Relaxed structures from a DFT study of W substituting for Mo at the (114)[1-10] symmetric tilt grain boundary in C11b MoSi2

They can include metastable forms and reference structures, such as a clean host or a free molecule. Learned potentials proposed many of the starting structures, and made any amorphous part.

A periodic cell (Mo47Si96W), relaxed in r2SCAN with the first 24 atoms held:
144
Lattice="6.792 -5.9819 0 6.792 5.9819 0 0 0 24.0344" pbc="T T T"
Si 7.597 -3.349 0.242
Si 5.333 2.633 0.242
Si 9.861 2.633 0.242
Mo 2.32 -0.952 0.492
Mo 6.848 -0.952 0.492
Mo 11.376 -0.952 0.492
Si 2.655 1.518 0.981
Si 7.183 1.518 0.981
Si 11.711 1.518 0.981
Si 4.716 -1.73 1.651
Si 9.244 -1.73 1.651
Si 6.98 4.252 1.651
Si 2.054 0.121 22.04
Si 6.582 0.121 22.04
Si 11.11 0.121 22.04
Si 6.552 -2.538 22.349
Si 4.288 3.444 22.349
Si 8.816 3.444 22.349
Mo 6.556 -5.119 22.925
Mo 4.292 0.863 22.925
Mo 8.82 0.863 22.925
Si 4.53 -1.563 23.307
Si 9.058 -1.563 23.307
Si 6.794 4.419 23.307
Mo 7.044 -5.203 2.062
Mo 4.78 0.779 2.062
Mo 9.308 0.779 2.062
Si 6.97 -2.636 2.558
Si 4.706 3.345 2.558
Si 9.234 3.345 2.558
Si 2.488 -0.052 3.008
Si 7.016 -0.052 3.008
Si 11.544 -0.052 3.008
Mo 4.74 -3.478 3.512
Mo 9.268 -3.478 3.512
Mo 7.004 2.504 3.512
Si 4.746 -0.905 4.052
Si 9.273 -0.905 4.052
Si 7.009 5.077 4.051
Si 7.004 -4.336 4.488
Si 4.74 1.647 4.49
Si 9.268 1.647 4.49
Mo 2.486 -1.774 4.992
Mo 7.014 -1.775 4.992
Mo 11.542 -1.774 4.992
Si 2.483 0.783 5.505
Si 7.01 0.783 5.506
Si 11.538 0.783 5.505
Si 4.747 -2.628 5.974
Si 9.276 -2.628 5.974
Si 7.012 3.354 5.975
Mo 0.222 -0.059 6.47
Mo 4.75 -0.06 6.47
Mo 9.279 -0.06 6.47
Si 7.014 -3.474 7
Si 4.751 2.51 7.003
Si 9.278 2.509 7.003
Si 2.485 -0.902 7.471
Si 7.014 -0.902 7.473
Si 11.543 -0.902 7.472
Mo 2.485 1.638 7.964
Mo 7.012 1.638 7.965
Mo 11.539 1.638 7.964
Si 4.745 -1.751 8.469
Si 9.28 -1.75 8.471
Si 7.012 4.229 8.47
Si 7.019 -5.205 8.91
Si 4.755 0.779 8.911
Si 9.284 0.78 8.911
W 7.003 -2.635 9.411
Mo 4.738 3.345 9.411
Mo 9.268 3.345 9.41
Si 2.491 -0.123 10.025
Si 7.018 -0.121 10.03
Si 11.547 -0.123 10.025
Si 4.773 -3.449 10.336
Si 9.311 -3.449 10.336
Si 7.044 2.535 10.335
Mo 4.783 -0.871 10.904
Mo 9.311 -0.869 10.904
Mo 7.047 5.112 10.903
Si 6.799 -4.423 11.289
Si 4.535 1.556 11.29
Si 9.062 1.559 11.291
Si 3.732 -2.629 12.261
Si 8.252 -2.629 12.252
Si 5.991 3.353 12.256
Mo 2.209 0.955 12.51
Mo 6.739 0.954 12.51
Mo 11.268 0.955 12.51
Si 1.872 -1.519 13.002
Si 6.398 -1.519 13.006
Si 10.927 -1.519 13.003
Si 6.603 -4.251 13.668
Si 4.338 1.731 13.669
Si 8.866 1.73 13.67
Mo 4.275 -0.778 14.081
Mo 8.804 -0.779 14.08
Mo 6.54 5.203 14.079
Si 4.351 -3.346 14.576
Si 8.879 -3.344 14.573
Si 6.615 2.637 14.575
Si 2.042 0.052 15.026
Si 6.571 0.053 15.027
Si 11.099 0.051 15.027
Mo 6.583 -2.503 15.53
Mo 4.32 3.478 15.53
Mo 8.847 3.478 15.53
Si 6.579 -5.078 16.068
Si 4.315 0.904 16.069
Si 8.843 0.904 16.069
Si 4.32 -1.648 16.508
Si 8.849 -1.648 16.507
Si 6.585 4.334 16.508
Mo 2.047 1.773 17.009
Mo 6.576 1.773 17.01
Mo 11.104 1.773 17.01
Si 2.052 -0.784 17.524
Si 6.58 -0.784 17.523
Si 11.108 -0.784 17.523
Si 6.579 -3.357 17.993
Si 4.315 2.625 17.993
Si 8.843 2.625 17.993
Mo 4.314 0.059 18.489
Mo 8.842 0.059 18.488
Mo 13.37 0.059 18.488
Si 4.315 -2.513 19.021
Si 8.843 -2.513 19.021
Si 6.579 3.469 19.021
Si 2.051 0.9 19.489
Si 6.58 0.901 19.489
Si 11.107 0.9 19.49
Mo 2.055 -1.641 19.981
Mo 6.583 -1.641 19.981
Mo 11.111 -1.641 19.981
Si 6.583 -4.234 20.49
Si 4.319 1.748 20.49
Si 8.847 1.748 20.49
Si 4.313 -0.783 20.929
Si 8.841 -0.783 20.928
Si 6.577 5.199 20.928
Mo 4.328 -3.349 21.429
Mo 8.856 -3.349 21.428
Mo 6.592 2.633 21.428

A periodic cell (Mo47Si96W), relaxed in r2SCAN with the first 24 atoms held:
144
Lattice="6.792 -5.9819 0 6.792 5.9819 0 0 0 24.0344" pbc="T T T"
Si 7.597 -3.349 0.242
Si 5.333 2.633 0.242
Si 9.861 2.633 0.242
Mo 2.32 -0.952 0.492
Mo 6.848 -0.952 0.492
Mo 11.376 -0.952 0.492
Si 2.655 1.518 0.981
Si 7.183 1.518 0.981
Si 11.711 1.518 0.981
Si 4.716 -1.73 1.651
Si 9.244 -1.73 1.651
Si 6.98 4.252 1.651
Si 2.054 0.121 22.04
Si 6.582 0.121 22.04
Si 11.11 0.121 22.04
Si 6.552 -2.538 22.349
Si 4.288 3.444 22.349
Si 8.816 3.444 22.349
Mo 6.556 -5.119 22.925
Mo 4.292 0.863 22.925
Mo 8.82 0.863 22.925
Si 4.53 -1.563 23.307
Si 9.058 -1.563 23.307
Si 6.794 4.419 23.307
Mo 7.044 -5.202 2.062
Mo 4.78 0.78 2.062
Mo 9.309 0.779 2.062
Si 6.97 -2.636 2.558
Si 4.706 3.346 2.558
Si 9.234 3.346 2.558
Si 2.488 -0.051 3.008
Si 7.016 -0.051 3.008
Si 11.544 -0.051 3.008
Mo 4.74 -3.477 3.512
Mo 9.268 -3.477 3.512
Mo 7.004 2.505 3.512
Si 4.746 -0.904 4.052
Si 9.274 -0.904 4.051
Si 7.01 5.078 4.051
Si 7.004 -4.334 4.49
Si 4.74 1.648 4.49
Si 9.268 1.648 4.49
Mo 2.487 -1.773 4.993
Mo 7.014 -1.773 4.993
Mo 11.543 -1.773 4.992
Si 2.483 0.784 5.506
Si 7.011 0.784 5.506
Si 11.539 0.783 5.506
Si 4.748 -2.626 5.975
Si 9.276 -2.626 5.975
Si 7.012 3.356 5.975
Mo 0.223 -0.059 6.471
Mo 4.751 -0.059 6.471
Mo 9.279 -0.059 6.47
Si 7.015 -3.47 7.004
Si 4.75 2.512 7.004
Si 9.279 2.511 7.004
Si 2.486 -0.902 7.471
Si 7.014 -0.901 7.472
Si 11.543 -0.901 7.472
Mo 2.485 1.639 7.964
Mo 7.012 1.64 7.965
Mo 11.541 1.64 7.964
Si 4.749 -1.749 8.471
Si 9.277 -1.75 8.47
Si 7.013 4.232 8.472
Si 7.02 -5.201 8.91
Si 4.756 0.781 8.911
Si 9.284 0.781 8.91
Mo 7.004 -2.635 9.412
Mo 4.74 3.347 9.412
Mo 9.268 3.348 9.413
Si 2.493 -0.121 10.024
Si 7.019 -0.122 10.026
Si 11.549 -0.122 10.026
Si 4.779 -3.447 10.331
Si 9.306 -3.448 10.334
Si 7.043 2.536 10.334
Mo 4.783 -0.868 10.905
Mo 9.313 -0.868 10.901
Mo 7.053 5.115 10.907
Si 6.792 -4.42 11.291
Si 4.536 1.56 11.289
Si 9.059 1.557 11.289
Si 3.727 -2.632 12.249
Si 8.26 -2.623 12.255
Si 5.994 3.357 12.257
W 2.212 0.949 12.508
Mo 6.734 0.956 12.513
Mo 11.267 0.954 12.51
Si 1.871 -1.526 13.007
Si 6.396 -1.522 12.999
Si 10.926 -1.519 13
Si 6.6 -4.254 13.668
Si 4.345 1.732 13.665
Si 8.866 1.726 13.671
Mo 4.271 -0.779 14.077
Mo 8.803 -0.78 14.081
Mo 6.542 5.204 14.08
Si 4.349 -3.346 14.574
Si 8.879 -3.347 14.574
Si 6.615 2.637 14.576
Si 6.569 0.05 15.026
Si 2.041 0.052 15.03
Si 11.097 0.05 15.026
Mo 6.583 -2.505 15.527
Mo 4.319 3.477 15.528
Mo 8.847 3.479 15.529
Si 6.578 -5.079 16.069
Si 4.314 0.903 16.068
Si 8.842 0.902 16.069
Si 4.32 -1.649 16.508
Si 8.848 -1.648 16.508
Si 6.584 4.334 16.508
Mo 2.047 1.772 17.01
Mo 6.575 1.772 17.009
Mo 11.103 1.772 17.009
Si 2.052 -0.786 17.525
Si 6.579 -0.785 17.523
Si 11.108 -0.785 17.524
Si 6.579 -3.357 17.992
Si 4.315 2.624 17.992
Si 8.843 2.624 17.993
Mo 4.314 0.058 18.488
Mo 8.841 0.058 18.488
Mo 13.369 0.058 18.488
Si 4.315 -2.513 19.021
Si 8.843 -2.513 19.021
Si 6.579 3.469 19.021
Si 2.051 0.9 19.489
Si 6.579 0.9 19.489
Si 11.107 0.9 19.489
Mo 2.055 -1.642 19.981
Mo 6.583 -1.642 19.981
Mo 11.111 -1.642 19.981
Si 6.582 -4.235 20.49
Si 4.319 1.747 20.49
Si 8.847 1.747 20.49
Si 4.313 -0.783 20.929
Si 8.841 -0.783 20.929
Si 6.577 5.199 20.929
Mo 4.328 -3.349 21.428
Mo 8.856 -3.35 21.428
Mo 6.592 2.632 21.428

A periodic cell (Mo47Si96W), relaxed in r2SCAN with the first 24 atoms held:
144
Lattice="6.792 -5.9819 0 6.792 5.9819 0 0 0 24.0344" pbc="T T T"
Si 7.597 -3.349 0.242
Si 5.333 2.633 0.242
Si 9.861 2.633 0.242
Mo 2.32 -0.952 0.492
Mo 6.848 -0.952 0.492
Mo 11.376 -0.952 0.492
Si 2.655 1.518 0.981
Si 7.183 1.518 0.981
Si 11.711 1.518 0.981
Si 4.716 -1.73 1.651
Si 9.244 -1.73 1.651
Si 6.98 4.252 1.651
Si 2.054 0.121 22.04
Si 6.582 0.121 22.04
Si 11.11 0.121 22.04
Si 6.552 -2.538 22.349
Si 4.288 3.444 22.349
Si 8.816 3.444 22.349
Mo 6.556 -5.119 22.925
Mo 4.292 0.863 22.925
Mo 8.82 0.863 22.925
Si 4.53 -1.563 23.307
Si 9.058 -1.563 23.307
Si 6.794 4.419 23.307
Mo 7.044 -5.202 2.062
Mo 4.78 0.78 2.062
Mo 9.308 0.78 2.062
Si 6.97 -2.636 2.558
Si 4.706 3.346 2.558
Si 9.234 3.346 2.558
Si 2.488 -0.051 3.008
Si 7.016 -0.051 3.008
Si 11.544 -0.051 3.008
Mo 4.739 -3.477 3.512
Mo 9.267 -3.477 3.512
Mo 7.003 2.505 3.512
Si 4.745 -0.904 4.051
Si 9.273 -0.904 4.051
Si 7.009 5.078 4.051
Si 7.004 -4.334 4.49
Si 4.74 1.648 4.49
Si 9.268 1.648 4.49
Mo 2.486 -1.773 4.992
Mo 7.014 -1.773 4.992
Mo 11.542 -1.773 4.992
Si 2.482 0.784 5.505
Si 7.01 0.784 5.506
Si 11.538 0.784 5.506
Si 4.747 -2.626 5.975
Si 9.275 -2.626 5.974
Si 7.011 3.356 5.974
Mo 0.222 -0.059 6.47
Mo 4.75 -0.059 6.47
Mo 9.278 -0.059 6.47
Si 7.014 -3.47 7.003
Si 4.749 2.512 7.003
Si 9.277 2.512 7.003
Si 2.485 -0.901 7.472
Si 7.013 -0.901 7.472
Si 11.541 -0.901 7.471
Mo 2.483 1.64 7.963
Mo 7.011 1.64 7.963
Mo 11.539 1.64 7.963
Si 4.748 -1.749 8.472
Si 9.276 -1.749 8.471
Si 7.012 4.233 8.471
Si 7.018 -5.2 8.91
Si 4.755 0.781 8.91
Si 9.282 0.782 8.91
Mo 7.003 -2.634 9.411
Mo 4.739 3.348 9.41
Mo 9.266 3.348 9.41
Si 2.49 -0.121 10.024
Si 7.017 -0.12 10.025
Si 11.546 -0.12 10.023
Si 4.778 -3.446 10.333
Si 9.31 -3.448 10.331
Si 7.043 2.536 10.333
Mo 4.781 -0.868 10.905
Mo 9.311 -0.866 10.902
Mo 7.046 5.114 10.903
Si 6.796 -4.422 11.289
Si 4.534 1.56 11.289
Si 9.062 1.561 11.289
Si 8.256 -2.63 12.246
Si 3.73 -2.63 12.257
Si 5.994 3.352 12.256
Mo 2.211 0.954 12.509
Mo 6.739 0.953 12.511
Mo 11.268 0.954 12.51
Si 1.87 -1.519 13
Si 6.403 -1.522 13.006
Si 10.926 -1.52 13.001
Si 6.602 -4.255 13.668
Si 4.34 1.727 13.668
Si 8.866 1.728 13.668
Mo 4.273 -0.781 14.081
Mo 8.802 -0.781 14.08
Mo 6.539 5.201 14.082
Si 4.346 -3.349 14.575
Si 8.879 -3.346 14.571
Si 6.614 2.636 14.573
Si 11.096 0.05 15.026
Si 2.042 0.051 15.026
Si 6.569 0.055 15.025
W 6.583 -2.504 15.53
Mo 4.318 3.477 15.529
Mo 8.847 3.476 15.53
Si 6.578 -5.082 16.07
Si 4.313 0.903 16.069
Si 8.842 0.902 16.069
Si 4.316 -1.649 16.509
Si 8.851 -1.649 16.509
Si 6.583 4.331 16.509
Mo 2.047 1.771 17.01
Mo 6.575 1.772 17.009
Mo 11.102 1.771 17.011
Si 2.05 -0.786 17.524
Si 6.579 -0.786 17.523
Si 11.108 -0.786 17.524
Si 6.579 -3.36 17.996
Si 4.315 2.623 17.993
Si 8.842 2.623 17.993
Mo 4.313 0.057 18.488
Mo 8.841 0.057 18.488
Mo 13.369 0.058 18.488
Si 4.314 -2.515 19.022
Si 8.843 -2.515 19.021
Si 6.578 3.467 19.021
Si 2.052 0.899 19.49
Si 6.579 0.899 19.49
Si 11.106 0.899 19.49
Mo 2.054 -1.642 19.981
Mo 6.582 -1.643 19.981
Mo 11.111 -1.642 19.981
Si 6.582 -4.236 20.491
Si 4.318 1.747 20.49
Si 8.846 1.747 20.49
Si 4.313 -0.784 20.928
Si 8.84 -0.784 20.928
Si 6.577 5.198 20.929
Mo 4.328 -3.35 21.428
Mo 8.856 -3.35 21.428
Mo 6.592 2.632 21.428

A periodic cell (Mo47Si96W), relaxed in r2SCAN with the first 24 atoms held:
144
Lattice="6.792 -5.9819 0 6.792 5.9819 0 0 0 24.0344" pbc="T T T"
Si 7.597 -3.349 0.242
Si 5.333 2.633 0.242
Si 9.861 2.633 0.242
Mo 2.32 -0.952 0.492
Mo 6.848 -0.952 0.492
Mo 11.376 -0.952 0.492
Si 2.655 1.518 0.981
Si 7.183 1.518 0.981
Si 11.711 1.518 0.981
Si 4.716 -1.73 1.651
Si 9.244 -1.73 1.651
Si 6.98 4.252 1.651
Si 2.054 0.121 22.04
Si 6.582 0.121 22.04
Si 11.11 0.121 22.04
Si 6.552 -2.538 22.349
Si 4.288 3.444 22.349
Si 8.816 3.444 22.349
Mo 6.556 -5.119 22.925
Mo 4.292 0.863 22.925
Mo 8.82 0.863 22.925
Si 4.53 -1.563 23.307
Si 9.058 -1.563 23.307
Si 6.794 4.419 23.307
Mo 7.045 -5.203 2.062
Mo 4.781 0.779 2.062
Mo 9.309 0.779 2.062
Si 6.97 -2.636 2.558
Si 4.707 3.346 2.558
Si 9.235 3.346 2.558
Si 2.489 -0.051 3.008
Si 7.016 -0.051 3.008
Si 11.545 -0.051 3.008
Mo 4.741 -3.478 3.512
Mo 9.268 -3.477 3.512
Mo 7.004 2.504 3.512
Si 4.746 -0.904 4.051
Si 9.274 -0.904 4.051
Si 7.011 5.078 4.051
Si 7.005 -4.334 4.49
Si 4.741 1.648 4.49
Si 9.269 1.647 4.49
Mo 2.487 -1.773 4.992
Mo 7.015 -1.774 4.993
Mo 11.544 -1.774 4.993
Si 2.484 0.783 5.506
Si 7.012 0.783 5.506
Si 11.54 0.783 5.507
Si 4.749 -2.627 5.975
Si 9.277 -2.627 5.974
Si 7.013 3.355 5.975
Mo 0.224 -0.059 6.47
Mo 4.752 -0.06 6.471
Mo 9.28 -0.06 6.47
Si 7.015 -3.471 7.004
Si 4.752 2.511 7.004
Si 9.28 2.511 7.003
Si 2.488 -0.902 7.472
Si 7.015 -0.903 7.473
Si 11.544 -0.903 7.472
Mo 2.486 1.641 7.965
Mo 7.014 1.638 7.964
Mo 11.543 1.639 7.965
Si 4.749 -1.752 8.47
Si 9.278 -1.752 8.468
Si 7.015 4.231 8.47
Si 7.023 -5.202 8.911
Si 4.756 0.78 8.91
Si 9.286 0.782 8.911
Mo 7.004 -2.636 9.414
Mo 4.742 3.346 9.412
Mo 9.269 3.346 9.41
Si 2.494 -0.122 10.025
Si 7.019 -0.124 10.028
Si 11.555 -0.123 10.026
Si 4.779 -3.447 10.336
Si 9.311 -3.445 10.338
Si 7.044 2.533 10.332
Mo 4.784 -0.871 10.903
W 9.319 -0.868 10.909
Mo 7.053 5.109 10.902
Si 6.794 -4.429 11.289
Si 4.535 1.556 11.29
Si 9.059 1.57 11.293
Si 3.731 -2.627 12.259
Si 8.243 -2.631 12.254
Si 5.998 3.351 12.254
Mo 2.207 0.957 12.511
Mo 6.742 0.952 12.509
Mo 11.257 0.955 12.515
Si 1.87 -1.518 13.002
Si 6.39 -1.521 13.006
Si 10.925 -1.523 12.994
Si 6.599 -4.255 13.669
Si 4.337 1.729 13.668
Si 8.864 1.734 13.671
Mo 4.271 -0.779 14.082
Mo 8.803 -0.777 14.073
Mo 6.536 5.202 14.079
Si 4.347 -3.346 14.577
Si 8.876 -3.344 14.572
Si 6.611 2.636 14.574
Si 2.038 0.052 15.026
Si 6.569 0.051 15.026
Si 11.095 0.05 15.026
Mo 6.581 -2.504 15.53
Mo 4.316 3.478 15.528
Mo 8.844 3.478 15.53
Si 6.576 -5.079 16.069
Si 4.312 0.903 16.069
Si 8.841 0.903 16.069
Si 4.318 -1.648 16.509
Si 8.847 -1.649 16.507
Si 6.581 4.334 16.507
Mo 2.045 1.773 17.009
Mo 6.574 1.772 17.009
Mo 11.101 1.772 17.01
Si 2.05 -0.784 17.524
Si 6.578 -0.785 17.523
Si 11.106 -0.785 17.523
Si 6.577 -3.357 17.993
Si 4.314 2.625 17.992
Si 8.841 2.625 17.993
Mo 4.312 0.058 18.488
Mo 8.84 0.058 18.488
Mo 13.368 0.058 18.488
Si 4.313 -2.513 19.021
Si 8.841 -2.513 19.021
Si 6.577 3.469 19.021
Si 2.05 0.9 19.489
Si 6.578 0.9 19.489
Si 11.106 0.9 19.49
Mo 2.054 -1.641 19.981
Mo 6.582 -1.641 19.981
Mo 11.11 -1.641 19.981
Si 6.582 -4.235 20.49
Si 4.318 1.747 20.49
Si 8.846 1.747 20.49
Si 4.313 -0.783 20.929
Si 8.841 -0.783 20.928
Si 6.576 5.199 20.929
Mo 4.328 -3.349 21.429
Mo 8.856 -3.349 21.428
Mo 6.592 2.633 21.428

A periodic cell (Mo47Si96W), relaxed in r2SCAN with the first 24 atoms held:
144
Lattice="6.792 -5.9819 0 6.792 5.9819 0 0 0 24.0344" pbc="T T T"
Si 7.597 -3.349 0.242
Si 5.333 2.633 0.242
Si 9.861 2.633 0.242
Mo 2.32 -0.952 0.492
Mo 6.848 -0.952 0.492
Mo 11.376 -0.952 0.492
Si 2.655 1.518 0.981
Si 7.183 1.518 0.981
Si 11.711 1.518 0.981
Si 4.716 -1.73 1.651
Si 9.244 -1.73 1.651
Si 6.98 4.252 1.651
Si 2.054 0.121 22.04
Si 6.582 0.121 22.04
Si 11.11 0.121 22.04
Si 6.552 -2.538 22.349
Si 4.288 3.444 22.349
Si 8.816 3.444 22.349
Mo 6.556 -5.119 22.925
Mo 4.292 0.863 22.925
Mo 8.82 0.863 22.925
Si 4.53 -1.563 23.307
Si 9.058 -1.563 23.307
Si 6.794 4.419 23.307
Mo 7.045 -5.202 2.062
Mo 4.781 0.78 2.062
Mo 9.309 0.78 2.062
Si 6.971 -2.636 2.558
Si 4.707 3.346 2.558
Si 9.235 3.346 2.558
Si 2.489 -0.051 3.008
Si 7.016 -0.051 3.008
Si 11.544 -0.051 3.009
Mo 4.741 -3.477 3.512
Mo 9.268 -3.477 3.512
Mo 7.004 2.505 3.512
Si 4.747 -0.904 4.051
Si 9.274 -0.904 4.052
Si 7.011 5.079 4.051
Si 7.005 -4.334 4.49
Si 4.741 1.648 4.49
Si 9.269 1.648 4.49
Mo 2.488 -1.773 4.992
Mo 7.016 -1.773 4.993
Mo 11.543 -1.773 4.993
Si 2.484 0.784 5.506
Si 7.012 0.784 5.506
Si 11.54 0.784 5.507
Si 4.749 -2.626 5.975
Si 9.277 -2.626 5.975
Si 7.013 3.356 5.974
Mo 0.224 -0.058 6.47
Mo 4.752 -0.059 6.47
Mo 9.28 -0.059 6.472
Si 7.016 -3.47 7.005
Si 4.752 2.512 7.004
Si 9.28 2.512 7.003
Si 2.488 -0.9 7.471
Si 7.015 -0.901 7.472
Si 11.543 -0.901 7.473
Mo 2.486 1.641 7.965
Mo 7.014 1.639 7.963
Mo 11.542 1.64 7.965
Si 4.751 -1.749 8.471
Si 9.278 -1.75 8.474
Si 7.015 4.233 8.47
Si 7.022 -5.202 8.911
Si 4.757 0.781 8.91
Si 9.286 0.783 8.91
Mo 7.005 -2.634 9.415
Mo 4.741 3.348 9.413
Mo 9.27 3.348 9.408
Si 2.495 -0.121 10.026
Si 7.02 -0.12 10.022
Si 11.547 -0.121 10.028
Si 4.779 -3.445 10.335
Si 9.312 -3.447 10.334
Si 7.047 2.534 10.33
Mo 4.787 -0.868 10.902
Mo 9.311 -0.863 10.913
Mo 7.052 5.111 10.901
Si 6.792 -4.43 11.288
Si 4.536 1.558 11.292
Si 9.068 1.569 11.285
Si 8.245 -2.632 12.246
Si 3.737 -2.623 12.261
Si 5.999 3.348 12.254
Mo 6.752 0.949 12.504
Mo 2.208 0.957 12.511
Mo 11.262 0.958 12.513
Si 1.871 -1.518 12.997
Si 6.398 -1.522 13.011
Si 10.935 -1.517 12.996
Si 6.601 -4.253 13.669
Si 4.337 1.728 13.669
Si 8.871 1.738 13.662
Mo 4.275 -0.779 14.083
W 8.798 -0.779 14.074
Mo 6.537 5.201 14.079
Si 4.35 -3.346 14.576
Si 8.875 -3.344 14.57
Si 6.614 2.635 14.573
Si 2.04 0.051 15.026
Si 6.566 0.053 15.029
Si 11.098 0.051 15.026
Mo 6.581 -2.504 15.531
Mo 4.319 3.477 15.527
Mo 8.846 3.477 15.528
Si 6.578 -5.079 16.069
Si 4.312 0.903 16.069
Si 8.841 0.903 16.068
Si 8.848 -1.651 16.51
Si 4.318 -1.649 16.509
Si 6.584 4.333 16.507
Mo 2.046 1.773 17.009
Mo 6.574 1.773 17.009
Mo 11.103 1.772 17.01
Si 2.051 -0.785 17.523
Si 6.578 -0.785 17.524
Si 11.108 -0.786 17.523
Si 6.578 -3.358 17.994
Si 4.315 2.625 17.992
Si 8.842 2.625 17.993
Mo 4.312 0.058 18.488
Mo 8.841 0.058 18.488
Mo 13.369 0.058 18.488
Si 4.314 -2.514 19.021
Si 8.842 -2.514 19.022
Si 6.578 3.468 19.021
Si 2.05 0.9 19.489
Si 6.579 0.9 19.489
Si 11.107 0.9 19.489
Mo 2.054 -1.641 19.981
Mo 6.582 -1.642 19.981
Mo 11.11 -1.642 19.98
Si 6.582 -4.235 20.49
Si 4.318 1.747 20.49
Si 8.846 1.747 20.49
Si 4.313 -0.783 20.929
Si 8.841 -0.783 20.928
Si 6.577 5.199 20.929
Mo 4.328 -3.35 21.428
Mo 8.856 -3.349 21.428
Mo 6.592 2.633 21.428

A slab (Mo47Si96W, net moment 1.6 μB), relaxed in r2SCAN with the first 24 atoms held:
144
Lattice="6.792 -5.9819 0 6.792 5.9819 0 0 0 35.92" pbc="T T F"
Si 2.052 0.13 16.226
Si 6.58 0.13 16.226
Si 11.108 0.13 16.226
Si 6.548 -2.53 16.537
Si 4.284 3.452 16.537
Si 8.812 3.452 16.537
Mo 6.553 -5.111 17.121
Mo 4.289 0.871 17.121
Mo 8.817 0.871 17.121
Si 4.532 -1.551 17.494
Si 9.06 -1.551 17.494
Si 6.796 4.431 17.494
Si 7.612 -3.339 18.455
Si 5.348 2.643 18.455
Si 9.876 2.643 18.455
Mo 2.321 -0.945 18.718
Mo 6.849 -0.945 18.718
Mo 11.377 -0.945 18.718
Si 2.659 1.523 19.21
Si 7.187 1.523 19.21
Si 11.715 1.523 19.21
Si 4.719 -1.729 19.872
Si 9.247 -1.729 19.872
Si 6.983 4.253 19.872
Si 4.02 -2.666 6.493
Si 8.565 -2.661 6.493
Si 6.306 3.315 6.49
Mo 2.047 0.944 6.883
Mo 6.584 0.938 6.885
Mo 11.097 0.939 6.886
Si 1.991 -1.562 7.26
Si 6.516 -1.571 7.261
Si 11.059 -1.57 7.263
Si 6.568 -4.226 7.656
Si 4.306 1.755 7.653
Si 8.831 1.759 7.655
Mo 4.312 -0.8 8.266
W 8.84 -0.797 8.26
Mo 6.575 5.181 8.266
Si 4.336 -3.383 8.798
Si 8.861 -3.385 8.797
Si 6.597 2.598 8.798
Si 2.051 0.057 9.235
Si 6.573 0.058 9.238
Si 11.112 0.058 9.238
Mo 6.579 -2.502 9.716
Mo 4.314 3.48 9.715
Mo 8.842 3.479 9.715
Si 6.582 -5.053 10.21
Si 4.314 0.928 10.208
Si 8.844 0.929 10.209
Si 4.316 -1.64 10.687
Si 8.846 -1.644 10.691
Si 6.583 4.341 10.687
Mo 2.05 1.776 11.223
Mo 6.577 1.775 11.223
Mo 11.107 1.775 11.223
Si 2.052 -0.785 11.707
Si 6.579 -0.785 11.708
Si 11.109 -0.785 11.707
Si 6.579 -3.359 12.183
Si 4.316 2.623 12.183
Si 8.844 2.624 12.182
Mo 4.314 0.064 12.678
Mo 8.843 0.064 12.678
Mo 13.371 0.064 12.678
Si 4.314 -2.507 13.211
Si 8.842 -2.508 13.212
Si 6.578 3.474 13.211
Si 2.051 0.905 13.68
Si 6.579 0.905 13.679
Si 11.107 0.905 13.679
Mo 2.054 -1.634 14.178
Mo 6.582 -1.634 14.178
Mo 11.11 -1.634 14.178
Si 6.581 -4.227 14.678
Si 4.317 1.755 14.678
Si 8.845 1.755 14.678
Si 4.311 -0.773 15.113
Si 8.839 -0.773 15.113
Si 6.575 5.209 15.113
Mo 4.327 -3.341 15.626
Mo 8.854 -3.341 15.626
Mo 6.59 2.64 15.626
Mo 7.045 -5.198 20.284
Mo 4.781 0.784 20.284
Mo 9.309 0.784 20.284
Si 6.971 -2.632 20.782
Si 4.707 3.35 20.782
Si 9.235 3.35 20.782
Si 2.488 -0.047 21.236
Si 7.016 -0.047 21.236
Si 11.544 -0.047 21.236
Mo 4.738 -3.473 21.734
Mo 9.266 -3.473 21.734
Mo 7.002 2.509 21.734
Si 4.745 -0.902 22.273
Si 9.273 -0.902 22.273
Si 7.009 5.08 22.273
Si 7.003 -4.332 22.712
Si 4.739 1.65 22.712
Si 9.267 1.65 22.712
Mo 2.486 -1.769 23.214
Mo 7.013 -1.769 23.214
Mo 11.541 -1.769 23.214
Si 2.48 0.79 23.738
Si 7.008 0.79 23.738
Si 11.536 0.79 23.738
Si 4.748 -2.625 24.2
Si 9.275 -2.625 24.2
Si 7.011 3.357 24.2
Mo 0.217 -0.057 24.69
Mo 4.745 -0.057 24.69
Mo 9.273 -0.057 24.69
Si 7.013 -3.47 25.229
Si 4.749 2.512 25.229
Si 9.277 2.512 25.229
Si 2.482 -0.901 25.708
Si 7.01 -0.901 25.708
Si 11.538 -0.901 25.708
Mo 2.482 1.649 26.192
Mo 7.01 1.649 26.192
Mo 11.538 1.649 26.192
Si 4.745 -1.771 26.679
Si 9.273 -1.771 26.679
Si 7.009 4.211 26.679
Si 7.031 -5.211 27.121
Si 4.767 0.771 27.121
Si 9.295 0.771 27.121
Mo 7.006 -2.631 27.639
Mo 4.742 3.351 27.639
Mo 9.27 3.351 27.639
Si 2.47 -0.079 28.255
Si 6.998 -0.079 28.255
Si 11.526 -0.079 28.255
Si 4.682 -3.392 28.65
Si 9.21 -3.392 28.65
Si 6.946 2.59 28.65
Mo 4.742 -0.885 29.031
Mo 9.27 -0.885 29.031
Mo 7.006 5.097 29.031
Si 6.707 -4.49 29.422
Si 4.443 1.492 29.423
Si 8.971 1.492 29.423
